MACE-MPA-0 (machine-learned potential) gives Ca₄AgGeN₂ (Amm2) a bulk modulus B of 52 GPa.
EAM (force field) predicts that Co₃Fe (Pmmn) has a bulk modulus B of 172 GPa.
PBEsol predicts that MnFeNi₄Ga₂ (P4/mmm) has a bulk modulus B of 189 GPa.
r2SCAN gives LiNaAl2Se4 (I-42m) a bulk modulus B of 41 GPa.
SevenNet-0 (machine-learned potential) predicts that Mn₂IrRu₂PtAl₂ (P-4m2) (constrained to the Mn₂IrCo₂PtAl₂ lattice) has a bulk modulus B of 282 GPa.
MEAM (force field) predicts that Fe₆CoNi₃ (P4mm) has a bulk modulus B of 183 GPa.
rev-vdW-DF2 predicts that high-temperature CuCN (constrained to the AgCN lattice) has a bulk modulus B of 9 GPa.
PET-OMat-S (machine-learned potential) predicts that ordered Mg₀.₂₅Zn₀.₇₅Se (P-4m2) (constrained to the CdZn₃Se₄ lattice) has a bulk modulus B of 47 GPa.
PBEsol predicts that Lu₄P₃Bi (Pm-3m) has a bulk modulus B of 85 GPa.
SevenNet-0 (machine-learned potential) predicts that Li3TaSSe3 (R3m) has a bulk modulus B of 13 GPa.
SevenNet-0 (machine-learned potential) gives CuIn₂Bi (R3m) a bulk modulus B of 48 GPa.
PBEsol gives ReIr₈ (I4/mmm) a bulk modulus B of 388 GPa.